Simulation summary

formula & space group & system & theory & remark & result \\
\hline
GaAlO3 & Pm-3m & - & DFT-r2SCAN & - & average DOS within approximately ±0.2 eV of the Fermi level 0.358 states/eV per atom; Hill shear modulus 75.90 GPa; VRH Young's modulus 201.0 GPa; second-order elastic constant C11 293.9 GPa; second-order elastic constant C12 138.5 GPa; second-order elastic constant C44 74.73 GPa \\
Re3N & P-6m2 & +3% biaxial strain in the (11-20) plane & DFT-PBE & - & average DOS within approximately ±0.2 eV of the Fermi level 0.471 states/eV per atom; mean Fermi velocity ⟨vF⟩ 5.685 10⁵ m/s \\
TiVGe2 & Cmmm & - & revPBE & - & average DOS within approximately ±0.2 eV of the Fermi level 0.678 states/eV per atom; mean Fermi velocity ⟨vF⟩ 3.190 10⁵ m/s \\
La2NiSnO6 & P4/mmm & at 6 GPa & DFT-PBEsol & - & average DOS within approximately ±0.2 eV of the Fermi level 0.168 states/eV per atom; spin polarization near EF 10.81 %; largest atomic spin magnetic moment 0.401 μB \\
ZrNbSe4 & P-3m1 & - & GFN1-xTB (tight binding) & doubtful: it relaxed to a cell whose proportions differ from the given one's by over 8% & average DOS within approximately ±0.2 eV of the Fermi level 1.121 states/eV per atom; second-order elastic constant C11 77.10 GPa; second-order elastic constant C12 24.06 GPa; second-order elastic constant C13 23.16 GPa; second-order elastic constant C33 73.49 GPa; second-order elastic constant C44 -4.51 GPa \\
Ba2HfTiSe6 & Pmm2 & - & DFT-PBE & doubtful & average DOS within approximately ±0.2 eV of the Fermi level 0.106 states/eV per atom \\
HfTa3 & P-6m2 & - & RPBE & - & average DOS within approximately ±0.2 eV of the Fermi level 1.459 states/eV per atom; mean Fermi velocity ⟨vF⟩ 3.315 10⁵ m/s \\
TaW2 & I4/mmm & - & AM05 & - & average DOS within approximately ±0.2 eV of the Fermi level 0.414 states/eV per atom; mean Fermi velocity ⟨vF⟩ 7.548 10⁵ m/s \\
SrCaRu2O6 & Imm2 & [100] axis strained uniaxially by +2% & WC & - & average DOS within approximately ±0.2 eV of the Fermi level 0.526 states/eV per atom; spin polarization near EF -26.85 %; largest atomic spin magnetic moment 1.212 μB \\
rutile-type WO2 & - & - & DFT-PBE & - & average DOS within approximately ±0.2 eV of the Fermi level 0.253 states/eV per atom \\
WMo2SnTe8 & - & 2D slab, in-plane uniaxial ε = +2.25%, ⊥ shortest lattice translation, other dimensions kept constant & rev-vdW-DF2 & - & average DOS within approximately ±0.2 eV of the Fermi level 0.512 states/eV per atom \\
Ge3S4Se2 & P-3m1 & - & optB88-vdW & - & average DOS within approximately ±0.2 eV of the Fermi level 0.157 states/eV per atom \\